First-principles data

compound; space group; case; theory; remark; surface energy γ [J/m^2]
Hf2IrAl3; Ama2; (320) surface; r2SCAN meta-GGA; -; 2.12
tetragonal MgHf2ZrN4(001); I4/mmm; -; r2SCAN meta-GGA; -; 1.53
RuC; F-43m; (331) surface; r2SCAN meta-GGA; may be polar; 2.41
tetragonal SrBeI4(310); I4_1/amd; -; r²SCAN+rVV10; -; 0.19
monoclinic NaAuS(110); C2/m; -; r2SCAN meta-GGA; -; 0.17
La6Ni6P16S; I-43m; (110) surface, no spin; r2SCAN meta-GGA; -; 1.14
Sc4Zr3Ge2N10; P-3m1; (0001) surface; r2SCAN meta-GGA; -; 0.10
rhombohedral Sc2B2O(01-18); R-3m; -; r2SCAN meta-GGA; -; 2.00
cubic YMg4Zr3(100); Im-3m; -; r2SCAN meta-GGA; -; 1.24
cubic Mg3GaN(310); Pm-3m; -; GGA-PBEsol; -; 1.11
hexagonal Y8CuP5S3(10-12); P6_3/mmc; -; r2SCAN meta-GGA; -; 1.64
monoclinic Sc4ZrAu5(11-2); C2/m; -; r2SCAN meta-GGA; -; 1.26
hexagonal LiGaGe6(12-30); P6_1; -; r²SCAN+rVV10; -; 0.94
tetragonal PrRu4B4(310); P4_2/n; -; r2SCAN meta-GGA; -; 2.26
V-phase Sc2AlSi2(210); -; -; GGA-PBEsol; -; 1.55
rhombohedral Cu2GaO4(11-20); R-3m; -; r2SCAN meta-GGA; -; 0.61
CdZn3Te4; P-43m; (110) surface; r2SCAN meta-GGA; -; 0.29
cubic Ru3OsSi4(100); Im-3m; -; r2SCAN meta-GGA; -; 1.92
Rh2B; P42/mnm; (310) surface; r2SCAN meta-GGA; perhaps lowered by a distortion; 1.89
Cs2CrTe2; Ibam; (100) surface; r2SCAN meta-GGA; -; 0.17
ReB2-type WB2; P63/mmc; (21-30) surface; r2SCAN meta-GGA; -; 3.62
triclinic KNa11Al4F24(10-1); P1; -; r2SCAN meta-GGA; -; 0.52
cubic SiCF8(310); P-43m; -; r²SCAN+rVV10; -; 0.04
tetragonal Ti4TaN5(310); I4/m; -; r2SCAN meta-GGA; -; 1.47